Simulation summary

When SrYbCd2Bi4 in I4mm is calculated with r2SCAN+rVV10, the EF-referenced center of mass of the occupied Bi 6s partial DOS is -11.02 eV, the electron occupation of the 6p subshell per bismuth atom is 3.8 and the EF-referenced center of mass of the occupied Bi 6p partial DOS is -2.54 eV. When ZrTiCSb in P-3m1 is calculated with DFT (r2SCAN), the EF-referenced center of mass of the occupied Sb 5s partial DOS is -9.95 eV, the electron occupation of the 5p subshell per antimony atom is 3.5 and the EF-referenced center of mass of the occupied Sb 5p partial DOS is -3.57 eV.